Computed values

A15 AlV3, point defect Sn_{Al}, substituted fraction x = 1/8
functional: HSE06
density of states within about 0.4 eV of the Fermi level: 0.972 states/eV per atom

cubic CdMn7O12 (Im-3)
functional: N12
density of states within about 0.4 eV of the Fermi level: 0.526 states/eV per atom
spin polarisation near the Fermi level: -28.33 %
largest spin moment on one atom: 3.620 μB

cubic SnNiNb (F-43m)
functional: r²SCAN
density of states within about 0.4 eV of the Fermi level: 1.119 states/eV per atom

rhombohedral La3MgBa3Se8 (R-3m), point defect Va_{Ba}⁰, periodic cell with 30 atoms
functional: HSE06
density of states within about 0.4 eV of the Fermi level: 0.000 states/eV per atom

cubic AgS2 (Pa-3), point defect Va_{Ag}⁰, periodic cell with 24 atoms
functional: HSE03
density of states within about 0.4 eV of the Fermi level: 0.376 states/eV per atom

D03 YMg3, point defect Va_{Y}⁰, periodic cell with 32 atoms
functional: PBEsol
density of states within about 0.4 eV of the Fermi level: 0.508 states/eV per atom

Ru2Al3 (I4/mmm), As substituting for Al (next to 9 Al and 5 Ru), 1 in 27
functional: r2SCAN-L
density of states within about 0.4 eV of the Fermi level: 0.295 states/eV per atom

A15 PdV3, point defect Ag_{Pd}, substituted fraction x = 1/8
functional: r2SCAN+SOC
density of states within about 0.4 eV of the Fermi level: 1.267 states/eV per atom

Zr3Ru4Ga (R-3m), In substituting for Ga, 1 in 4
functional: rev-vdW-DF2
density of states within about 0.4 eV of the Fermi level: 0.406 states/eV per atom

Ru8GeSi7 (P4/mmm)
functional: HSE06
density of states within about 0.4 eV of the Fermi level: 0.111 states/eV per atom
shear modulus (Hill average): 109.1 GPa
Young's modulus (Hill average): 290.7 GPa
elastic constant C11: 424.2 GPa
elastic constant C12: 293.0 GPa
elastic constant C13: 152.0 GPa

Y2Pd6P3 (P31m), Ta substituting for Y, 1 in 6
functional: HISS
density of states within about 0.4 eV of the Fermi level: 0.342 states/eV per atom

hexagonal Ni6TaHf (P-6m2), point defect Pt_{Ni} (site 1 of 2), substituted fraction x = 1/18
functional: r²SCAN
density of states within about 0.4 eV of the Fermi level: 0.435 states/eV per atom

ZrCrNi4 (F-43m), Ta substituting for Zr, 1 in 4
functional: HISS
remark: not the ground state
density of states within about 0.4 eV of the Fermi level: 0.404 states/eV per atom
spin polarisation near the Fermi level: -10.21 %
net spin moment of the cell: 24.75 μB
largest spin moment on one atom: 3.920 μB

hexagonal SnInTi4C2 (P-6m2)
functional: HSE06
density of states within about 0.4 eV of the Fermi level: 0.313 states/eV per atom

orthorhombic Al5Fe6Mn (Cmmm)
functional: HSE06
density of states within about 0.4 eV of the Fermi level: 0.312 states/eV per atom
spin polarisation near the Fermi level: -21.97 %
largest spin moment on one atom: 3.436 μB

Ta2Nb2TiC5 (R3m), neutral Ta-on-Nb antisite (site 1 of 2), 40-atom cell
functional: HSE06
density of states within about 0.4 eV of the Fermi level: 0.269 states/eV per atom